DFT results

SCAN predicts that the (001) surface of MnP-type PtGe (Pnma) (12.3 Å film) has a WF of 4.78 eV.

GGA-PBEsol predicts that a (1 0 0) slab of Ga$_2$Ta$_3$ (P4/mbm) (10.3 Å thick film) has a WF of 4.45 eV.